Calculated properties

Crystal, Space group, Case, Theory, Remark, Maximum change in position of a host atom [Å]
La2CoSi, R3m, "neutral Si interstitial, 28-atom cell", r²SCAN, -, 0.154
Y4AlS3, Cmmm, "neutral interstitial Y, calculated in a cell of 32 atoms", r²SCAN, -, 0.709
Ti5Mo3N4, Pmm2, "neutral Ti interstitial, 24-atom cell", r²SCAN, -, 1.028
Ta2W4Mo, R-3m, "neutral H at an interstitial site, calculated in a cell of 28 atoms", r²SCAN, -, 0.063
Ga6N5Sb, Pm, "neutral O interstitial, 24-atom cell", r²SCAN, -, 0.212
Ga2Al3N5, R3m, "neutral interstitial N, calculated in a cell of 40 atoms", r²SCAN, -, 0.873
LaCu2Ga3, P6/mmm, "neutral interstitial Cu, calculated in a cell of 36 atoms", r²SCAN, -, 0.451
SnSi9, I-4, "neutral interstitial Si, calculated in a cell of 30 atoms", r²SCAN, -, 0.107
Y3NiIn3Si2, P31m, "neutral interstitial Si, calculated in a cell of 27 atoms", r²SCAN, -, 0.612
CsCuSe, Cmcm, "neutral Cs interstitial, 36-atom cell", r²SCAN, -, 0.648
YAgSeTe, Cmm2, "neutral Se interstitial, 32-atom cell", r²SCAN, -, 1.534
In7P3As4, Imm2, "neutral interstitial As, calculated in a cell of 28 atoms", r²SCAN, -, 2.168
CsKSb3, Fmmm, "neutral interstitial Sb, calculated in a cell of 30 atoms", r²SCAN, -, 0.781
Ga3AsSb2, Pmm2, "neutral Li at an interstitial site, calculated in a cell of 24 atoms", r²SCAN, -, 0.096
hexagonal lanthanum bromide, -, "neutral O at an interstitial site, calculated in a cell of 24 atoms", r²SCAN, -, 0.804
CsCOF3 (cesium trifluoromethoxide), P2_1/c, "neutral vacancy on the F sublattice (4-fold site), calculated in a cell of 24 atoms", HSE06, -, 0.346
LiMnBO3 (lithium manganese borate), P-6, "neutral F at an interstitial site, calculated in a cell of 36 atoms", HSE06, not the ground state, 0.708
Ba2HgAsBi, Cc, "neutral H at an interstitial site, calculated in a cell of 30 atoms", r²SCAN, -, 0.405
SrCaAg2, Pmma, "neutral interstitial Sr, calculated in a cell of 32 atoms", r²SCAN, -, 2.524
YScIn2N4, I4/mmm, "neutral F at an interstitial site, calculated in a cell of 32 atoms", r²SCAN, -, 1.629
InGa6Sb7, P1, "neutral interstitial Sb, calculated in a cell of 28 atoms", r²SCAN, -, 2.066
Cs3SO4F, P-43m, "neutral H at an interstitial site, calculated in a cell of 36 atoms", r²SCAN, -, 0.135
In3AlAs2Sb2, Amm2, "neutral F at an interstitial site, calculated in a cell of 32 atoms", r²SCAN, -, 0.478
SrPb2O2Cl2, C2/m, "neutral Sr vacancy, 28-atom cell", r²SCAN+rVV10, -, 0.387
SrRuIrO6, P312, "neutral interstitial Sr, calculated in a cell of 27 atoms", r²SCAN, doubtful, 0.360
Ag7Cu2, R-3, "neutral interstitial Cu, calculated in a cell of 36 atoms", r²SCAN, -, 1.312
AlNbO4, C2/c, "neutral H interstitial, 24-atom cell", r²SCAN, -, 0.180
YCo3Cu2, P6/mmm, "neutral B at an interstitial site, calculated in a cell of 36 atoms", r²SCAN, -, 0.323
Ge3Si3N8, P3, "neutral Li at an interstitial site, calculated in a cell of 28 atoms", r²SCAN, -, 0.180
GeSi13, C2, "neutral H interstitial, 56-atom cell", GGA-PBEsol, -, 0.484
PdTe (palladium monotelluride), R-3m, "neutral H at an interstitial site, calculated in a cell of 28 atoms", r²SCAN+rVV10, -, 0.822
BeSe (beryllium selenide), P4/nmm, "neutral H at an interstitial site, calculated in a cell of 64 atoms", r²SCAN+D3(BJ), -, 0.059